Calculated properties

crystal  symmetry  system  theory  specific surface energy [J m⁻²]
NaNiPtSi<sub>3</sub>(0001)  #164  nonmagnetic calculation  r²SCAN+rVV10  0.23